When an O atom (bonded to 3 Ga and 1 Zn; 3.13 Å from the defect) at an O vacancy (charge +2; the missing O was bonded to 2 In and 1 Zn; nearest metals In at 2.2 Å, In at 2.5 Å, Zn at 2.7 Å, Ga at 3.4 Å and Ga at 3.5 Å) in amorphous phase of In-Ga-Zn-O with 1:3:2 cation stoichiometry is calculated with HSE06 on r2SCAN geometries (remark: such values missed their lab check; a learned potential made the glass; includes a lasting rearrangement of the glass), the ¹⁷O QCC (C_Q) is -3.46 MHz.

We ran LAK on r2SCAN geometries on an O atom (bonded to 1 In and 2 Ga; to 2 In and 2 Ga without the defect; 2.81 Å from the defect) at an O vacancy holding one H (charge +1; as H on metal; the missing O was bonded to 2 In and 1 Ga; nearest metals Ga at 1.7 Å, In at 2.1 Å, In at 2.8 Å, Ga at 3.1 Å and Ga at 3.2 Å) in amorphous In-Ga-O with In:Ga = 1:1 (remark: such values missed their lab check; a learned potential made the glass) and found that its ¹⁷O QCC (C_Q) is 4.60 MHz.

We ran r2SCAN with semicore states on an O atom (bonded to 3 Ga and 1 Zn at 1.96 to 2.09 Å) in amorphous Ga-Zn-O with Ga:Zn = 1:1 (quenched sample no. 2, free of defects) (remark: such values missed their lab check; a learned potential made the glass) and found that its ¹⁷O QCC (C_Q) is 2.20 MHz.

When an O atom (bonded to 2 In, 1 Ga and 1 Zn; 2.92 Å from the defect) at interstitial H (charge +1; as a hydroxyl; nearest metals In at 2.5 Å, In at 2.5 Å, Zn at 2.6 Å, In at 2.7 Å and In at 2.7 Å) in reduced-density amorphous InGaZnO₄ (ρ = 4.75 g cm⁻³) is calculated with r2SCAN (remark: such values missed their lab check; a learned potential made the glass), the ¹⁷O QCC (C_Q) is -1.41 MHz and the asymmetry η_Q of the quadrupole coupling tensor is 0.43.